DFT results

3C-silicon carbide, gold at the silicon position (Au_Si), net magnetization 2 μB (q = -1), 1 μB (q = -2) | DFT (r2SCAN) (remark: the spin is unsure; one charge would lose its carrier to a band; the carrier changes its orbital on the way; such barriers missed their lab check, and real ones can be far lower) | classical barrier to electron trapping by the defect in charge state -1, from configuration-coordinate curves: 0.12 eV | Marcus activation energy for electron capture by the defect in charge state -1: 0.12 eV